Calculated properties

MgGa$_{2}$GeN$_{4}$ [I$\bar{4}$], neutral Ge vacancy ($\mathrm{V_{Ge}}$), 40-atom supercell, elemental reference states | PBE (remark: doubtful: it includes the strain energy of another functional's geometry) | formation energy E$_{f}$ 8.5 eV